Computed values

## Rb2WClBr5 in I4mm
PBEsol results
elastic stiffness c33: 20.68 GPa
elastic stiffness c44: 9.40 GPa
Poisson's ratio (Voigt–Reuss–Hill average): 0.283
longitudinal wave speed c$_{L}$ in a polycrystal: 2.240 km s⁻¹
polycrystalline transverse sound velocity: 1.233 km s⁻¹
elastic-constant Debye temperature T$_{D}$: 131.4 K

## Mo3 N4 Ta2 W1 in #99
PBEsol results
elastic stiffness c33: 583.1 GPa
elastic stiffness c44: 154.7 GPa
Poisson's ratio (Voigt–Reuss–Hill average): 0.274
longitudinal wave speed c$_{L}$ in a polycrystal: 6.715 km s⁻¹
polycrystalline transverse sound velocity: 3.748 km s⁻¹
elastic-constant Debye temperature T$_{D}$: 554.4 K

## Ag2 Al1 Pd2 in #139
PBEsol results
elastic stiffness c33: 177.2 GPa
elastic stiffness c44: 71.99 GPa
Poisson's ratio (Voigt–Reuss–Hill average): 0.345
longitudinal wave speed c$_{L}$ in a polycrystal: 4.643 km s⁻¹
polycrystalline transverse sound velocity: 2.256 km s⁻¹
elastic-constant Debye temperature T$_{D}$: 305.1 K

## HgIn4As4Se in R3m
PBEsol results
elastic stiffness c33: 99.65 GPa
elastic stiffness c44: 20.85 GPa
Poisson's ratio (Voigt–Reuss–Hill average): 0.310

## Cu1 Ir2 Sc3 in #123
PBEsol results
elastic stiffness c33: 188.1 GPa
elastic stiffness c44: 74.12 GPa
Poisson's ratio (Voigt–Reuss–Hill average): 0.299
longitudinal wave speed c$_{L}$ in a polycrystal: 4.832 km s⁻¹
polycrystalline transverse sound velocity: 2.587 km s⁻¹
elastic-constant Debye temperature T$_{D}$: 338.9 K

## Mo5 Nb1 Ta4 in #123
PBEsol results
elastic stiffness c33: 409.3 GPa
elastic stiffness c44: 70.07 GPa
Poisson's ratio (Voigt–Reuss–Hill average): 0.339
longitudinal wave speed c$_{L}$ in a polycrystal: 5.230 km s⁻¹
polycrystalline transverse sound velocity: 2.581 km s⁻¹
elastic-constant Debye temperature T$_{D}$: 340.1 K

## Mn1 P2 Ti6 in #189
PBEsol results
elastic stiffness c33: 214.2 GPa
elastic stiffness c44: 87.01 GPa
Poisson's ratio (Voigt–Reuss–Hill average): 0.302
longitudinal wave speed c$_{L}$ in a polycrystal: 7.056 km s⁻¹
polycrystalline transverse sound velocity: 3.758 km s⁻¹
elastic-constant Debye temperature T$_{D}$: 514.5 K

## Mg1 Rh3 Y2 in #164
PBEsol results
elastic stiffness c33: 186.6 GPa
elastic stiffness c44: 47.07 GPa
Poisson's ratio (Voigt–Reuss–Hill average): 0.326
longitudinal wave speed c$_{L}$ in a polycrystal: 4.830 km s⁻¹
polycrystalline transverse sound velocity: 2.453 km s⁻¹
elastic-constant Debye temperature T$_{D}$: 313.3 K

## Hf1 N1 Ta2 in #129
PBEsol results
elastic stiffness c33: 360.5 GPa
elastic stiffness c44: 86.97 GPa
Poisson's ratio (Voigt–Reuss–Hill average): 0.340
longitudinal wave speed c$_{L}$ in a polycrystal: 4.657 km s⁻¹
polycrystalline transverse sound velocity: 2.294 km s⁻¹
elastic-constant Debye temperature T$_{D}$: 312.2 K

## Hf1 La1 Pt2 Sc1 in #119
PBEsol results
elastic stiffness c33: 156.7 GPa
elastic stiffness c44: 18.98 GPa
Poisson's ratio (Voigt–Reuss–Hill average): 0.384

## Au4 La1 Mg1 Zn2 in #166
PBEsol results
elastic stiffness c33: 117.0 GPa
elastic stiffness c44: 29.13 GPa
Poisson's ratio (Voigt–Reuss–Hill average): 0.362
longitudinal wave speed c$_{L}$ in a polycrystal: 3.361 km s⁻¹
polycrystalline transverse sound velocity: 1.563 km s⁻¹
elastic-constant Debye temperature T$_{D}$: 196.4 K

## In1 O1 Y3 in #194
HSEsol results
elastic stiffness c33: 158.7 GPa
elastic stiffness c44: 48.00 GPa
Poisson's ratio (Voigt–Reuss–Hill average): 0.227

## Al1 Pd2 Sc1 Sr1 in #119
PBEsol results
elastic stiffness c33: 115.2 GPa
elastic stiffness c44: 21.20 GPa
Poisson's ratio (Voigt–Reuss–Hill average): 0.370
longitudinal wave speed c$_{L}$ in a polycrystal: 4.282 km s⁻¹
polycrystalline transverse sound velocity: 1.944 km s⁻¹
elastic-constant Debye temperature T$_{D}$: 235.8 K

## Au1 C1 Ir1 Y2 in #123
PBEsol results
elastic stiffness c33: 478.0 GPa
elastic stiffness c44: 40.64 GPa
Poisson's ratio (Voigt–Reuss–Hill average): 0.291

## Co1 Ti5 in #194
PBEsol results
elastic stiffness c33: 193.3 GPa
elastic stiffness c44: 51.40 GPa
Poisson's ratio (Voigt–Reuss–Hill average): 0.322
longitudinal wave speed c$_{L}$ in a polycrystal: 6.172 km s⁻¹
polycrystalline transverse sound velocity: 3.162 km s⁻¹
elastic-constant Debye temperature T$_{D}$: 423.2 K

## Ti3MoRh2 in P4/mmm
PBEsol results
elastic stiffness c33: 340.3 GPa
elastic stiffness c44: 53.74 GPa
Poisson's ratio (Voigt–Reuss–Hill average): 0.365
longitudinal wave speed c$_{L}$ in a polycrystal: 5.788 km s⁻¹
polycrystalline transverse sound velocity: 2.672 km s⁻¹
elastic-constant Debye temperature T$_{D}$: 365.7 K

## ScAuAg in P4/nmm
PBEsol results
elastic stiffness c33: 216.5 GPa
elastic stiffness c44: 55.19 GPa
Poisson's ratio (Voigt–Reuss–Hill average): 0.317

## Al4 Ge2 La2 Rh1 in #139
PBEsol results
elastic stiffness c33: 182.9 GPa
elastic stiffness c44: 48.55 GPa
Poisson's ratio (Voigt–Reuss–Hill average): 0.236
longitudinal wave speed c$_{L}$ in a polycrystal: 5.298 km s⁻¹
polycrystalline transverse sound velocity: 3.114 km s⁻¹
elastic-constant Debye temperature T$_{D}$: 376.1 K

## Al2 Sn1 Te1 in #122
BEEF-vdW results
elastic stiffness c33: 61.58 GPa
elastic stiffness c44: 28.17 GPa
ω$_{max}$(Γ) of the simulation cell: 326.3 cm-1
Poisson's ratio (Voigt–Reuss–Hill average): 0.259
longitudinal wave speed c$_{L}$ in a polycrystal: 4.197 km s⁻¹
polycrystalline transverse sound velocity: 2.395 km s⁻¹

## Co3 Mo4 in #191
PBEsol results
elastic stiffness c33: 606.5 GPa
elastic stiffness c44: 117.3 GPa
Poisson's ratio (Voigt–Reuss–Hill average): 0.307
longitudinal wave speed c$_{L}$ in a polycrystal: 6.702 km s⁻¹
polycrystalline transverse sound velocity: 3.536 km s⁻¹
elastic-constant Debye temperature T$_{D}$: 501.6 K

## Al2 Bi1 P1 in #122
r2SCAN results
elastic stiffness c33: 97.55 GPa
elastic stiffness c44: 49.60 GPa
Poisson's ratio (Voigt–Reuss–Hill average): 0.256
longitudinal wave speed c$_{L}$ in a polycrystal: 4.904 km s⁻¹
polycrystalline transverse sound velocity: 2.808 km s⁻¹
elastic-constant Debye temperature T$_{D}$: 315.6 K

## Al1 Co1 Ti1 in #194
PBEsol results
elastic stiffness c33: 302.7 GPa
elastic stiffness c44: 39.87 GPa
Poisson's ratio (Voigt–Reuss–Hill average): 0.326
longitudinal wave speed c$_{L}$ in a polycrystal: 6.681 km s⁻¹
polycrystalline transverse sound velocity: 3.395 km s⁻¹
elastic-constant Debye temperature T$_{D}$: 478.2 K

## Mg1 Rh4 Zn3 in #166
PBEsol results
elastic stiffness c33: 327.4 GPa
elastic stiffness c44: 65.26 GPa
Poisson's ratio (Voigt–Reuss–Hill average): 0.313
longitudinal wave speed c$_{L}$ in a polycrystal: 5.360 km s⁻¹
polycrystalline transverse sound velocity: 2.795 km s⁻¹
elastic-constant Debye temperature T$_{D}$: 391.4 K

## ScTi2Ir9 in P4/mmm
HSE06 results
elastic stiffness c33: 481.1 GPa
elastic stiffness c44: 236.0 GPa
Poisson's ratio (Voigt–Reuss–Hill average): 0.251